Within r²SCAN, tellurium on the antimony sublattice at the Sb-core 90° Shockley partial dislocation in AlSb (space group F-43m) (Burgers vector 1/6⟨112⟩, line along ⟨110⟩, glide plane (111), core structure: glide set, with the double-period reconstruction, one defect per 17.5 Å of line) is found to have a distance from Te to its nearest atom (at the core, charge -2) of 2.65 Å, a Löwdin charge of Te (at the core, charge -2) of 0.02 e, a Hirshfeld moment of Te (at the core, charge -2) of 0.02 μB, a distance of its best site from the core's centre (charge -2) of 0.9 Å and an excess Voronoi volume of its best site in the clean core (charge -2) of 5.4 %.

Within r²SCAN, Ti at the Σ7 (111) twist grain boundary in fcc Cu (substituting for Cu, 2.58 solute atoms per nm²) (remark: the solute changed the boundary's structure) is found to have a shortest Ti-Cu distance of 2.49 Å, a Bader charge of the Ti solute of 1.38 e and an expansion normal to the boundary, relative to the clean one of 0.06 Å.

Within PBEsol on r2SCAN geometries, Sb substituting for Nb in Al3Nb (space group I4/mmm) (remark: not checked against measurements) is found to have a solution energy (against bulk Sb and bulk Nb) of 4.83 eV.

Within HSE, a B–Ni defect pair (B_Si–Ni_i) in Si (charge 0, spin 1/2, about Cs symmetry, nucleus: Si with 4 Si at 2.36 to 2.40 Å and 1 Ni at 2.77 Å, 2.77 Å from the atom with the most spin) is found to have a net spin on the atom (in its Voronoi cell) of 0.009 electrons, a net s spin on the atom (in its PAW sphere) of 0.003 electrons, a net p spin on the atom (in its PAW sphere) of 0.001 electrons and a net d spin on the atom (in its PAW sphere) of 0.002 electrons.

transition state 1 of aqueous acid hydrolysis by H3O⁺ cleaving the In-As bond of In(OH)2(H2O)-AsH2, modelling InAs (4 further explicit waters, etchant at 1 mol/L, hydrolysis; at this point: 3 H transfers) was studied in ωB97M-V/SMD//B3LYP-D4, where its In-As Wiberg bond order (bond to the leaving group) equals 0.77, its intrinsic atomic orbital charge on the central In equals 1.40 e and its intrinsic atomic orbital charge on the leaving As equals 0.06 e.

Within LAK on r2SCAN geometries, the 48 In atoms in amorphous 4:1:1 indium-gallium-zinc oxide (sample 5, generated by quenching, no defect introduced) (remark: such values missed their lab check, which had only other elements; a learned potential made the glass) is found to have a mean size of the quadrupole coupling C_Q of ¹¹⁵In (over all) of 202 MHz, a mean size of the quadrupole coupling C_Q of ¹¹⁵In (over the 20 bonded to 5 O) of 237 MHz and a mean size of the quadrupole coupling C_Q of ¹¹⁵In (over the 28 bonded to 6 O) of 177 MHz.

Ni(cyclo[CCHCHCHCH])(NO) adsorbed on Ni-terminated δ-Ni2Si(100) (axes b < a < c) precovered with 15.3 Si per nm² (slab cell with a surface area of 1.05 nm²) was studied in optB88-vdW//rev-vdW-DF2 (remark: the same calculation in rev-vdW-DF2 missed its lab check on clean surfaces; the surface itself rearranges; an adsorbed state may be short-lived), where its formation energy (against Ni(s), CH4(g), NH3(g), H2O(g) and H2(g)) equals 6.37 eV.

Within HSE06 ΔSCF on r2SCAN geometries, Al on Ge's site next to F on O's site in rutile GeO2 (space group P42/mnm) (charge 0, atom: Al with 5 O at 1.82 to 1.90 Å and 1 F at 1.94 Å, part of the defect) (remark: such values missed their lab check, which had only other elements) is found to have a core-level Al 2p binding-energy shift (relative to Al on Ge's site at charge -1) of 0.75 eV.

Within rev-vdW-DF2//r2SCAN+rVV10, the ligand transfer F* + In(CH3)3 → CH3* + InF(CH3)2, which hands CH3 to a top Zr atom (originally bonded to 5 F and 3 O) on fluorinated monoclinic ZrO2(-111), with 18.0 F per nm² (1.33 nm² cell) (remark: not checked against measurements; the starting site has a lower form; the surface is metastable, as it has a lower form) is found to have an adsorption energy before reaction (negative if bound) of -0.44 eV, a reaction energy (from the separated reactants to the separated products) of 0.97 eV, a reaction energy (from the separated reactants to the adsorbed products, before desorption) of -0.21 eV and a desorption energy of the gaseous product of 1.17 eV.

The reaction O-H* + (O)2Ta(NMe2)3* → (O)3Ta(NMe2)2* + HNMe2 (later ligand exchange; following O-H* + Ta(NMe2)5 → O-Ta(NMe2)4* + HNMe2 and then O-H* + O-Ta(NMe2)4* → (O)2Ta(NMe2)3* + HNMe2; the grafted Ta is bonded to two O of the surface) on OH-terminated amorphous SiO2 (4.1 OH nm⁻²) (A_cell = 1.45 nm²) was studied in r2SCAN+rVV10 (remark: one patch of a glass that a learned potential made), where its H-N distance at the transition state (a bond that the reaction forms) equals 1.45 Å, its Ta-O distance at the transition state (a bond that the reaction forms) equals 2.92 Å, its O-H distance at the transition state (a bond that the reaction breaks) equals 1.12 Å, its Ta-N distance at the transition state (a bond that the reaction breaks) equals 2.19 Å and its lower bound on the transition state's imaginary frequency equals 456 cm-1.

Within HSE06 ΔSCF on r2SCAN+rVV10 geometries, a surface Ga atom (bonded to 3 O, and to N of the adsorbate; level with the adsorbate-free surface's top heavy atom) beside the adsorbed product of the step NH3 → NH2* + H* (NH3 dissociates at a bond to H) on beta-Ga2O3 (010) (clean surface) (θ = 0.73 nm⁻²) (remark: its lab check passed, but had no case like this; the surface is metastable, as it has a lower form; its calibration, in a metal, may not carry over; the product may have lower forms) is found to have a core-level Ga 2p3/2 binding energy (from the vacuum level of the adsorbate-free surface, calibrated to one measured line) of 1123.11 eV.

CuCl adsorbed on Al-terminated θ-CuAl2(001) precovered with 6.2 C2H5 per nm² (1.46 nm² cell) was studied in r2SCAN+rVV10//rev-vdW-DF2 (remark: the same calculation in rev-vdW-DF2 missed its lab check on clean surfaces; the surface itself rearranges; an adsorbed state may be short-lived; the layer has a lower arrangement that the search missed), where its change in adsorption energy from the clean surface (positive if weaker) equals 0.64 eV.

Ni substituting for Ti in anatase TiO2 (space group I4_1/amd) (charge +1, spin 1/2, about Cs symmetry, nucleus: Ti with 6 O at 1.93 to 1.98 Å, 5.55 Å from the atom with the most spin) was studied in r2SCAN on HSE06 geometries (remark: hardly checked against measurements for such a metal; a lower, rearranged state exists; in a test radical the isotropic part was over 25% off the all-electron value), where its isotropic ⁴⁷Ti hyperfine coupling a equals 0.66 MHz and its axial ⁴⁷Ti hyperfine coupling b (A∥ = a + 2b) equals 0.12 MHz.

Within RPBE at r2SCAN's lattice, a Be–P defect pair (Be_Ga–P_N) in GaN (charge 0, Cs symmetry, local vibrational mode: the 2nd highest of 6, mostly of atoms other than the defect's Be, in a phonon gap) (remark: its lab check passed, but had no case like this) is found to have a harmonic wavenumber of 445 cm-1.

Within r²SCAN, an O atom (bonded to 3 In and 1 Zn; to 3 In without the defect; 3.94 Å from the defect) at interstitial H (charge -1; as H on metal; nearest metals In at 1.9 Å, In at 1.9 Å, In at 2.5 Å, In at 3.1 Å and In at 3.4 Å) in amorphous ternary oxide containing indium and zinc in a mole ratio of 2 to 1 (remark: not checked against measurements; a learned potential made the glass; the structure isn't a minimum in HSE06; usually not the lowest form at this charge; includes a lasting rearrangement of the glass; without the cell's charged background, about 0.2 eV higher per unit of positive charge; with the core hole its sign may differ) is found to have an initial-state O 1s binding-energy shift (relative to its element's mean in the defect-free film) of -0.03 eV and an initial-state O 1s binding-energy shift (relative to the same atom without the defect) of -0.25 eV.

Au on Ga's site in zinc-blende GaAs (space group F-43m) (charge 0, spin 1, about C3v symmetry, nucleus: As with 3 Ga at 2.42 to 2.43 Å and 1 Au at 2.47 Å, 2.47 Å from the atom with the most spin) was studied in HSE (remark: the ground state is unsure; sensitive to the k-mesh; rough, as it's sensitive to the k-mesh; the isotropic part lacks core polarization; in a test radical the isotropic part was over 25% off the all-electron value), where its isotropic ⁷⁵As hyperfine coupling a equals -23.8 MHz and its axial ⁷⁵As hyperfine coupling b (A∥ = a + 2b) equals -5.22 MHz.

Within TASK, an O vacancy near the Al2O3/In-terminated InP(001) interface (5.8 Å into the amorphous Al2O3 from interface 2, the lower cation-terminated (001) face of InP against Al2O3, at a site bonded to 3 Al) (remark: one site in one model; the same calculation in HSE06 missed its lab check) is found to have a transition level above valence band of InP (+1/0) of 1.25 eV.

Within r²SCAN, a Ge–C defect pair (Ge_C–C_i) in diamond (C) (charge +1, C1 but nearly Cs symmetry, local vibrational mode: the highest of 3 found about its light atoms, mainly a stretch of C-C) is found to have a share of the mode's kinetic energy (on the defect's C) of 0.51, a share of the mode's kinetic energy (on a C 1.30 Å from the defect's C) of 0.43, a share of the mode's kinetic energy (on a C 1.35 Å from the defect's C) of 0.05 and an angle of the motion from a ⟨100⟩ direction (for the defect's C) of 25 degrees.

Within r²SCAN, wurtzite CdS, space group P6₃mc (No. 186), doped with Al at 2.78% of the Cd sites (5.5×10^20 cm^-3) (periodic impurity array (q = 0), undoped r2SCAN+rVV10 latt. params., w/o SOC) (remark: the same calculation in HSE06 missed its lab check) is found to have a Fermi level above the valence band edge of 2.574 eV, a rise of the absorption edge of 1.059 eV, an optical effective mass of the electrons of 0.378 m_e and a unscreened plasma energy of 1.42 eV.

Within r²SCAN, a Hf–Mg defect pair (Hf_Si–Mg_Si) in β-Si3N4 (net spin moment: 1 μB for charge -1, 0 μB for charge -2) (remark: this method missed its lab check) is found to have a transition level above valence band (-1/-2) of 1.02 eV and a transition level below conduction band (-1/-2) of 3.97 eV.

A Ga atom (bonded to 4 O; to 5 O without the defect; 3.70 Å from the defect) at interstitial H (charge +1; as a hydroxyl; nearest metals Ga at 2.4 Å, Ga at 2.5 Å, Zn at 2.5 Å, Ga at 2.6 Å and Ga at 3.4 Å) in amorphous ternary oxide containing gallium and zinc in a mole ratio of 2 to 1 was studied in r²SCAN (remark: not checked against measurements; a learned potential made the glass; includes a lasting rearrangement of the glass; without the cell's charged background, about 0.2 eV higher per unit of positive charge; with the core hole its sign may differ), where its initial-state Ga 1s binding-energy shift (relative to its element's mean in the defect-free film) equals 0.12 eV and its initial-state Ga 1s binding-energy shift (relative to the same atom without the defect) equals 0.15 eV.

Within HSE06+D3(BJ), an O vacancy in the near-interface region of amorphous SiO2 on a single MoS2 layer (within a-SiO2, 6.5 Å beyond interface 2, first shell of 2 Si) (remark: one site in one model) is found to have a net spin moment (charge state +1) of 1 μB, a shortest distance across the vacancy, Si-Si (charge state +1) of 4.18 Å and a largest Hirshfeld spin of one atom, on Si (charge state +1) of 0.67 μB.

Within r²SCAN, Ag in an interstitial position in B-Nb2O5 (remark: the spin is unsure; a lower state may be missing) is found to have a unpaired electrons (charge +5) of 0.0, a unpaired electrons (charge +4) of 1, a unpaired electrons (charge +2) of 1, a unpaired electrons (charge +1) of 0.0, a local moment on the Ag atom (charge +4, in its PAW sphere) of 0.28 μB and a local moment on the Ag atom (charge +2, in its PAW sphere) of 0.42 μB.

gaseous BMe2(SiMe3)⁻ (doublet, anion of: dimethyl(trimethylsilyl)borane) was studied in ωB97X-D3(BJ) (remark: more diffuse functions might bind the anion more; the ion is at best metastable), where its Hirshfeld charge on the B atom equals -0.15 e, its Hirshfeld charge on each methyl ligand equals -0.24 e, its Hirshfeld charge on the trimethylsilyl ligand equals -0.38 e, its Hirshfeld spin population on the B atom equals 0.50, its Hirshfeld spin population on each methyl ligand equals 0.11 and its Hirshfeld spin population on the trimethylsilyl ligand equals 0.28.